| Compound | Symmetry | System | Functional | Remark | Result | expt. |
|---|---|---|---|---|---|---|
| Au$_4$Ag | R-3m | - | GGA-PBE | - | calculated E$_g$ 0.00 eV | - |
| Ta$_2$NbMoC$_2$ | P3m1 | - | PET-OMAD-S (machine-learned potential) | - | isotropic shear modulus μ (Hill approximation) 95.74 GPa; VRH-averaged elastic modulus E 252.4 GPa; elastic constant C$_{11}$ 417.2 GPa; elastic constant C$_{12}$ 120.8 GPa; elastic constant C$_{13}$ 151.5 GPa; elastic constant C$_{33}$ 404.2 GPa | - |
| C54 TiSi$_2$ | Fddd | +0.75% [100] uniaxial strain | r²SCAN | - | D(E) averaged from about 0.2 eV below to about 0.2 eV above E$_F$ 0.349 states/eV per atom | - |
| wurtzite GaN | - | (10-10) biaxial strain, ε = +0.8% | GGA-PBEsol | - | calculated E$_g$ 1.53 eV | unstrained GaN (P63mc): band gap = 3.4 eV (bulk) |
| Cd$_2$SSe | I2$_1$2$_1$2$_1$ | - | r²SCAN | - | ΔE$_f$ -0.77 eV/atom | - |
| YScInN$_3$ | Cmcm | - | GGA-PBEsol | doubtful | electron effective mass m* 0.27 mₑ | - |
| CdPbSe$_2$ | P-6m2 | - | rVV10 | - | ΔE$_f$ -0.30 eV/atom | - |
| GeSnO3 | Amm2 | at 7.5 GPa | AM05 | - | V/N 12.9 Å^3/atom | - |
| WVC2 | Pmm2 | +2% biaxial strain in the (001) plane | GGA-PBEsol | - | a-axis lattice constant 2.815 angstrom; length of lattice vector b 2.911 angstrom; c-axis lattice parameter 4.864 angstrom; ρ 10.78 g/cc; mean NN distance 2.156 angstrom; shortest bond length from C to its first coordination sphere 2.148 angstrom | - |
| SnSiO$_4$ | P321 | - | MACE-MPA-0 (machine-learned potential) | - | ΔE$_f$ -2.19 eV/atom | - |
| TiFeIr$_2$B$_2$ | Amm2 | - | GGA-PBE | - | ΔE$_f$ -0.56 eV/atom | - |
| NbN | I4$_1$md | - | GGA-PBEsol | - | lowest optical-branch frequency at the BZ center (negative for an imaginary mode) 223.0 cm^-1 | - |
| SnGe3S2Se2 | Imm2 | at 2 GPa | HSE03 | - | calculated direct band gap 0.462 eV | - |
| SnSi$_2$O$_6$ | C2 | keeping the GeSi$_2$O$_6$ lattice | HSE | - | calculated direct band gap 5.350 eV | - |
| InAlO$_3$ | R3c | - | MACE-MPA-0+D3(BJ) (machine-learned potential) | - | V/N 10.3 Å^3/atom | - |
| Hf3ZrC4 | R-3m | -1.5% uniaxial strain along [0001] | GGA-PBE | - | V/N 12.6 Å^3/atom | - |